DFT results

TaSe5 (space group #63), under 4.5 GPa
functional: r2SCAN+D3(BJ)
density of electronic states g(E) within roughly 0.4 eV on either side of the Fermi level: 0.315 states/eV per atom